{"compound": "Mn2V3O8", "space_group": "C2/m", "method": "r2SCAN+U", "specific heat at constant volume at 298 K [J g⁻¹ K⁻¹]": 0.628}
{"compound": "monoclinic nickel tungsten oxide", "space_group": "#12", "system": "600 K", "method": "r2SCAN+U", "median phonon mean free path for heat conduction [nm]": 30, "median heat-carrier speed [km/s]": 2.6, "median relaxation time of heat-carrying phonons [ps]": 7.1}
{"compound": "monoclinic Ca2YNbO6", "space_group": "#14", "method": "r²SCAN", "remark": "without LO-TO splitting", "top zone-centre optical mode [cm-1]": 768}
{"compound": "trigonal MgZnSeS", "space_group": "#156", "method": "r²SCAN", "Mg c-axis RMS displacement at 298 K [Å]": 0.113, "Mg RMS displacement ⊥ c at 298 K [Å]": 0.117, "Zn c-axis RMS displacement at 298 K [Å]": 0.113, "Zn RMS displacement ⊥ c at 298 K [Å]": 0.115, "Se c-axis RMS displacement at 298 K [Å]": 0.101, "Se RMS displacement ⊥ c at 298 K [Å]": 0.110}
{"compound": "monoclinic ErMoO4F", "space_group": "#14", "system": "300 K", "method": "r²SCAN", "frequency below which phonons contribute 50% of κL [cm-1]": 44, "frequency below which phonons contribute 90% of κL [cm-1]": 218}
{"compound": "Ti3Ni4", "space_group": "R-3", "method": "r²SCAN", "remark": "has imaginary modes", "most negative vibrational frequency of the lattice [cm-1]": -31, "phonon cutoff frequency [cm-1]": 294}
{"compound": "RbBS3", "space_group": "P21/c", "method": "r²SCAN", "calculated minimum direct energy gap [eV]": 2.78}
{"compound": "rhombohedral Ni2FeSbO6", "space_group": "#146", "method": "r2SCAN+U and HSE06", "maximum e33 over all directions [C/m²]": 0.64, "effective d33 along the optimum direction [pC/N]": 3.1, "maximum shear piezoelectric charge constant [pC/N]": 6.2, "unsigned hydrostatic piezo coefficient dh [pC/N]": 0.8, "maximum g33 over all directions [mV m/N]": 27.4, "max. coupling kt² [%]": 1.1}
{"compound": "monoclinic HfZrTiPd4As4", "space_group": "#6", "method": "r²SCAN", "F_vib(50 K) [meV atom⁻¹]": 28, "F_vib(100 K) [meV atom⁻¹]": 24, "F_vib(200 K) [meV atom⁻¹]": 4, "F_vib(298 K) [meV atom⁻¹]": -27, "F_vib(600 K) [meV atom⁻¹]": -166, "F_vib(1000 K) [meV atom⁻¹]": -409}
{"compound": "rhombohedral CdGa4As4Se", "space_group": "#160", "system": "600 K", "method": "r²SCAN", "cubic force at classical thermal amplitudes (% of harmonic)": 24, "four-phonon scattering as a percentage of all scattering of heat-carrying phonons": 23, "coherences' conductivity κC as a percentage of total lattice thermal conductivity": 4}
{"compound": "rhombohedral Rb3Sc2Cl9", "space_group": "#167", "method": "r2SCAN+rVV10", "rms vibrational amplitude of rubidium along a single axis at T = 0 K [Å]": 0.061, "rms vibrational amplitude of scandium along a single axis at T = 0 K [Å]": 0.051, "rms vibrational amplitude of chlorine along a single axis at T = 0 K [Å]": 0.065}
{"compound": "MgSn2O3", "space_group": "Pnma", "method": "r2SCAN + SOC", "thermoelectric power of the undoped crystal at 600 K with density-of-states scattering [μV/K]": -560, "thermoelectric power of the undoped crystal at 900 K with density-of-states scattering [μV/K]": -283}
{"compound": "rhombohedral strontium nitride fluoride", "space_group": "#166", "system": "300 K", "method": "r²SCAN", "lattice thermal conductivity κL of an individual 100 nm crystallite along the a axis [W/(m·K)]": 2.8, "b-axis κph within one 100 nm crystallite [W/(m·K)]": 2.8, "lattice contribution to the thermal conductivity along c within one grain of size 100 nm [W/(m·K)]": 1.1}
{"compound": "monoclinic lithium yttrium tetraphosphate", "space_group": "#15", "method": "r²SCAN", "rms vibrational amplitude of lithium along a single axis at T = 0 K [Å]": 0.083, "rms vibrational amplitude of yttrium along a single axis at T = 0 K [Å]": 0.037, "rms vibrational amplitude of phosphorus along a single axis at T = 0 K [Å]": 0.041, "rms vibrational amplitude of oxygen along a single axis at T = 0 K [Å]": 0.059}
{"compound": "LiB6C", "space_group": "Amm2", "method": "HSE06", "electronic dielectric constant": 6.74, "index of refraction": 2.60, "n_max − n_min": 0.422, "reflectance in the transparent region below the gap": 0.197, "optical polarizability [Å³ per formula unit]": 9.31}
{"compound": "iridarsenite (iridium diarsenide)", "space_group": "#14", "method": "r²SCAN", "F_vib(50 K) [meV atom⁻¹]": 37, "F_vib(100 K) [meV atom⁻¹]": 35, "F_vib(200 K) [meV atom⁻¹]": 20, "F_vib(298 K) [meV atom⁻¹]": -4, "F_vib(600 K) [meV atom⁻¹]": -122, "F_vib(1000 K) [meV atom⁻¹]": -337}